cubic Ca₃Co₂Ge₃O₁₂ (Ia-3d, #230) by r2SCAN+U => net moment 0.0 μB/atom
ZnWN2 (P63mc) by r2SCAN+rVV10 => net moment 0.0 μB/atom
cubic In₃₁AsN₃₂ (Pm-3m, #221) by DFT-r2SCAN => net moment 0.0 μB/atom
trigonal Ga₃SiCN₃ (P3m1, #156) by DFT-r2SCAN => net moment 0.0 μB/atom
monoclinic Mg₇HgGa₁₆Te₁₆Se₁₆ (C2, #5) by HSEsol => net moment 0.0 μB/atom
YBi2O4Br (P4/mmm) by r2SCAN+rVV10 => net moment 0.0 μB/atom
orthorhombic Mn₂FeB₂ (Cmmm, #65) by DFT-r2SCAN => net moment 1.3 μB/atom
double perovskite La₂MgIrO₆ by DFT-r2SCAN (remark: the magnetic order is undecided) => net moment 0.1 μB/atom
tetragonal Ba₂ZnN₂ (I4/mmm, #139) by r2SCAN+rVV10 => net moment 0.0 μB/atom
LaCu8Al4 (I4/mmm) by DFT-r2SCAN => net moment 0.0 μB/atom
NdSb3Se6 (P21/m) by r2SCAN+rVV10 (remark: 4f moments left out) => net moment 0.0 μB/atom
orthorhombic Hf₃C₂ (Fddd, #70) by r2SCAN+rVV10 => net moment 0.0 μB/atom
monoclinic TaSe₃ (P2₁/m, #11) by r2SCAN+D4 => net moment 0.0 μB/atom
PdZnIn (Pnma) by r2SCAN+rVV10 => net moment 0.0 μB/atom
rhombohedral NiIr₃B₃ (R-3, #148) by r2SCAN+rVV10 => net moment 0.0 μB/atom
orthorhombic Pd₂Zn (Pnma, #62) by DFT-r2SCAN => net moment 0.0 μB/atom
Sr3(BO3)As (P63/mmc) by r2SCAN+rVV10 => net moment 0.0 μB/atom
tetragonal Fe₃Co₄ (I4/mmm, #139) by DFT-r2SCAN => net moment 2.3 μB/atom
Ba24Ge7WO40 (I-4m2) by r2SCANh (remark: the magnetic order is undecided) => net moment 0.0 μB/atom
monoclinic Mn₂Ga₂Ge (C2/m, #12) by DFT-r2SCAN => net moment 0.0 μB/atom
Zr6NiGa2 (P-62m) by r2SCAN+rVV10 (remark: the magnetic order is undecided) => net moment 0.1 μB/atom
orthorhombic SmCoGa₂ (Cmmm, #65) by DFT-r2SCAN (remark: 4f moments left out) => net moment 0.0 μB/atom
Cd2Ir2O7 (Fd-3m) by DFT-PBEsol => net moment 0.0 μB/atom
orthorhombic Sr₂CuSi₃ (Fmmm, #69) by DFT-r2SCAN => net moment 0.0 μB/atom